Calculated properties

Ho3GaO6 (holmium gallium oxide) [Cmc2_1], (110) surface plane by G0W0 from r²SCAN, with the vacuum from r²SCAN (remark: 4f levels left out) → G0W0 electron affinity 0.98 eV, ionisation energy of the most stable surface (G₀W₀) 6.94 eV
BaPbTi2O6 (barium lead titanium oxide) [Amm2], (010) surface plane by G0W0 from r²SCAN, with the vacuum from r²SCAN (remark: a learned potential puts a cut that couldn't be used 0.17 J/m² lower) → G0W0 electron affinity 2.86 eV, ionisation energy of the most stable surface (G₀W₀) 6.50 eV